With SevenNet-0 (machine-learned potential), we obtain for Co2 Nb1 Si4 Ti1 (space group P-4m2) a formation energy of -0.44 eV/atom. Calculations on Au1 Cd1 Y4 Zn2 (space group Pmm2) with BLYP (remark: doubtful: it includes the strain energy of another functional's geometry) yield a formation energy of -0.52 eV/atom. With HSE06, we obtain for ordered LuAs₀.₂₅P₀.₇₅ (space group Pm-3m) (remark: doubtful: it includes the strain energy of another functional's geometry) a formation energy of -1.73 eV/atom. Calculations on Ag2 Al1 O4 Sc1 (space group P2/m) with SevenNet-0 (machine-learned potential) yield a formation energy of -2.12 eV/atom. With RPA@r2SCAN, we obtain for Al1 Ga2 N2 P1 (space group P3m1) a formation energy of -0.57 eV/atom. With r2SCAN, we obtain for Pb4 S3 Se2 Sn1 (space group I4/mmm) a formation energy of -0.61 eV/atom. With PET-OMat-S (machine-learned potential), we obtain for Ba1 Mn1 P2 V1 (space group I-4m2) a formation energy of -0.82 eV/atom. Calculations on Li1 Na1 O4 S1 (space group I-4) with MACE-MPA-0 (machine-learned potential) yield a formation energy of -2.01 eV/atom.